DFT results

r2SCAN meta-GGA predicts that Ta6C3N (R3) has an interband contribution to ε_2 at 3 eV of 15 and an interband contribution to ε_2 at 5 eV of 10.
r2SCAN meta-GGA predicts that Ni3 P1 Si1 (Pmc21) has an interband contribution to ε_2 at 3 eV of 11 and an interband contribution to ε_2 at 5 eV of 9.4.
r2SCAN+rVV10 predicts that Ba1 Pd1 Sb1 (P-6m2) has an interband contribution to ε_2 at 0.5 eV of 2.1, an interband contribution to ε_2 at 0.75 eV of 7.8, an interband contribution to ε_2 at 1 eV of 26, an interband contribution to ε_2 at 1.25 eV of 4.0, an interband contribution to ε_2 at 1.5 eV of 1.8 and an interband contribution to ε_2 at 2 eV of 11.
r2SCAN meta-GGA gives RhZn2 (I41/amd) an interband contribution to ε_2 at 3 eV of 9.8 and an interband contribution to ε_2 at 5 eV of 9.8.
r2SCAN meta-GGA gives Al1 Cu2 Zn6 (C2/m) an interband contribution to ε_2 at 0.5 eV of 75, an interband contribution to ε_2 at 0.75 eV of 37, an interband contribution to ε_2 at 1 eV of 27, an interband contribution to ε_2 at 1.25 eV of 21, an interband contribution to ε_2 at 1.5 eV of 25 and an interband contribution to ε_2 at 2 eV of 25.
r2SCAN meta-GGA predicts that Ag3Zn5 (Cmmm) has an interband contribution to ε_2 at 0.5 eV of 47, an interband contribution to ε_2 at 0.75 eV of 21, an interband contribution to ε_2 at 1 eV of 8.5, an interband contribution to ε_2 at 1.25 eV of 7.7, an interband contribution to ε_2 at 1.5 eV of 11 and an interband contribution to ε_2 at 2 eV of 18.
r2SCAN meta-GGA gives Ca2 Pt2 Y3 (C2/m) an interband contribution to ε_2 at 3 eV of 6.5 and an interband contribution to ε_2 at 5 eV of 6.7.
r2SCAN meta-GGA predicts that Bi3 Pd12 Sb1 (P4/mmm) has an interband contribution to ε_2 at 0.5 eV of 39, an interband contribution to ε_2 at 0.75 eV of 20, an interband contribution to ε_2 at 1 eV of 22, an interband contribution to ε_2 at 1.25 eV of 19, an interband contribution to ε_2 at 1.5 eV of 29 and an interband contribution to ε_2 at 2 eV of 33.
r2SCAN meta-GGA gives B2 C1 La1 (Pbam) an interband contribution to ε_2 at 3 eV of 8.2 and an interband contribution to ε_2 at 5 eV of 7.1.
r2SCAN meta-GGA predicts that Pd4 Sn4 Y3 (Immm) has an interband contribution to ε_2 at 0.5 eV of 43, an interband contribution to ε_2 at 0.75 eV of 35, an interband contribution to ε_2 at 1 eV of 34, an interband contribution to ε_2 at 1.25 eV of 23, an interband contribution to ε_2 at 1.5 eV of 20 and an interband contribution to ε_2 at 2 eV of 15.
r2SCAN meta-GGA predicts that MgCu6Ga6 (Immm) has an interband contribution to ε_2 at 0.5 eV of 132, an interband contribution to ε_2 at 0.75 eV of 88, an interband contribution to ε_2 at 1 eV of 59, an interband contribution to ε_2 at 1.25 eV of 42, an interband contribution to ε_2 at 1.5 eV of 39 and an interband contribution to ε_2 at 2 eV of 28.
r2SCAN meta-GGA gives Ga1 Pt1 Rh1 Zn1 (Pmmm) an interband contribution to ε_2 at 0.5 eV of 66, an interband contribution to ε_2 at 0.75 eV of 45, an interband contribution to ε_2 at 1 eV of 27, an interband contribution to ε_2 at 1.25 eV of 22, an interband contribution to ε_2 at 1.5 eV of 20 and an interband contribution to ε_2 at 2 eV of 16.